DFT results

Within ωB97M-V/SMD//B3LYP-D4, the first transition state in the aqueous cleavage of the Ti-O bond of Ti(OSiH3)2(OH)-OSiH3 (a cluster model of a silicate of Ti) by HF with H3O⁺ (3 further explicit waters, etchant at 1 mol/L, its parts already together, a path on which the metal first binds the new group; at this point: Ti-F forms and H transfer) is found to have a Ti-O Wiberg bond order (bond to the leaving group) of 0.96, an IAO-derived charge of the titanium center of 1.48 e, an IAO atomic charge on the departing O atom of -0.85 e and a Wiberg bond order of the Ti–F bond being formed of 0.12.
INT2 for Ti–O bond cleavage in Ti(OH)$_3$-OTi(OH)$_3$ (TiO$_2$ cluster model) by aqueous HF$_2$⁻ (1 further explicit water, etchant at 1 mol/L, a path on which the metal first binds the new group; at this point: with the bond whole and a new group other than water on the metal) was studied in ωB97M-V/SMD//B3LYP-D4, where its Ti-O Wiberg bond order (bond to the leaving group) equals 0.62, its IAO-derived charge of the titanium center equals 1.48 e and its IAO atomic charge on the departing O atom equals -0.78 e.